Simulation summary

## InAlPd6 (R-3m), superlattice with a 2 + 2 repeat
LDA results
N(E) within ~0.4 eV of EF: 0.772 states/eV per atom

## FeRh3 (P6_3/mmc)
LDA (VWN) results
N(E) within ~0.4 eV of EF: 1.331 states/eV per atom
spin polarization P close to the Fermi level: 33.49 %
maximum site-projected spin moment: 2.591 Bohr magnetons

## Sn2Sr6O (P-3m1)
SOGGA results
formation energy per atom: -1.00 eV atom⁻¹

## delafossite InAgO2
WC results
remark: doubtful: the gap is so narrow that the bands may be inverted
reciprocal of the direction-averaged inverse hole effective mass: 1.273 m_0